Computed values

crystal	system	theory	remark	result
isolated neutral S–Pb atom pair	pair energy minus the sum of the isolated-atom energies, lowest state found	scalar-relativistic PBE0	not checked against measurements; lacks spin-orbit coupling, which matters here	interaction energy at a separation of 1 Å 154.3 eV; interaction energy at a separation of 1.1 Å 100.5 eV; interaction energy at a separation of 1.2 Å 66.00 eV; interaction energy at a separation of 1.3 Å 42.96 eV; interaction energy at a separation of 1.4 Å 27.19 eV; interaction energy at a separation of 1.5 Å 16.27 eV
isolated neutral Ni–Hg atom pair	unrestricted formalism, lowest electronic state obtained	scalar-relativistic r²SCAN	-	net number of unpaired spins at a separation of 0.35 Å 2; net number of unpaired spins at a separation of 0.4 Å 2; net number of unpaired spins at a separation of 0.45 Å 0.00; net number of unpaired spins at a separation of 0.5 Å 0.00; net number of unpaired spins at a separation of 0.6 Å 0.00; net number of unpaired spins at a separation of 0.7 Å 0.00
surface reaction SiHOCH(CH3)2(ad) → CH3CH(CH3)O(ad) + SiH(ad) on Si-terminated TiSi2(021) (C49 phase, axis order a < c < b)	-	harmonic transition-state theory on RPBE//rev-vdW-DF2	the surface itself rearranges	log10 of the rate constant of the forward reaction in s⁻¹ at 200 °C 13.0; log10 of the rate constant of the forward reaction in s⁻¹ at 300 °C 13.1; log10 of the rate constant of the forward reaction in s⁻¹ at 400 °C 13.1
bare Cu2O(111) surface	ordered monolayer of the carboxylic acid C11H5F17O2 (R-COOH → RCOO* + H*, R = 1H,1H,2H,2H-perfluorodecyl, H* on a surface anion), grafting density 2.15 molecules/nm², 2 per simulation cell	rev-vdW-DF2	this kind of calculation missed its lab check; such changes were mostly too negative; a non-stoichiometric surface may be more stable; protons moved, so the layer isn't quite the equation's product; includes a rearrangement of the surface	change in work function after coating, taken as the vacuum-level step with band bending neglected 0.04 eV